crystal, symmetry, system, method, remark, dipolar hyperfine coupling constant of ¹⁸¹Ta (T in A∥ = a_iso + 2T) [MHz]
ordered Hf₀.₅Zr₀.₅O₂, #7, "Ta on the Hf site (TaHf), polar orthorhombic phase, Hf and Zr in alternate (001) planes, charge -1, spin 1, about C1 symmetry, nucleus: Ta with 7 O at 2.11 to 2.30 Å, part of the defect and with the most spin", r2SCAN on HSE06 geometries, "transition-metal guests' couplings missed their lab check; the orbital term is left out, and may be large; the isotropic part lacks core polarization; in a test radical the isotropic part was over 25% off the all-electron value", 12.8